First-principles data

| compound | method | smallest bond length between Si of the adsorbate and Co of the surface [Å] | minimum Si-Si bond length between adsorbate and surface [Å] | smallest bond length between I of the adsorbate and Co of the surface [Å] | fluorine–silicon bond length in the adsorbate [Å] | silicon–iodine bond length in the adsorbate [Å] |
|---|---|---|---|---|---|---|
| Co/Si-terminated CoSi2(110) with adsorbed SiFI | rev-vdW-DF2 | 2.18 | 2.42 | 2.68 | 1.61 | 2.64 |